Simulation summary

Pb3HgF8 (#221) by r2SCAN meta-GGA -> density 8.20 g/cm³, energy above competing phases 2 meV/atom, cohesive energy 3.65 eV/atom
Ba3Pd2Ag2 (#71) by r2SCAN meta-GGA -> net moment 0.00 μB/atom
HfO2: monoclinic HfO2 with 1 Al and 1 N added, and 1 Hf and 2 O removed, in charge state −2, structure 0b7e28 by PBEsol -> energy from the start -0.35 eV
LaCuS2 (P21/c), (111) surface by r2SCAN+rVV10 -> surface energy 0.77 J/m2
DyNiPt3Al5 (Cm), interstitial H by r2SCAN meta-GGA (remark: 4f moments left out) -> binding energy of one added H atom -0.16 eV, volume that one added H atom takes up 3.7 Å³, change of the cell's net moment with one H atom added 0.00 μB
Au2Bi (#227) by r2SCAN+rVV10 -> net moment 0.00 μB/atom
Ba2CuO2I (#12) by DFT (PBE) -> calculated least direct gap 1.94 eV
β-Mo2N (101) by r2SCAN+rVV10 -> work function 3.96 eV; vs measured: Mo2N (phase not stated): work function = 5.33 eV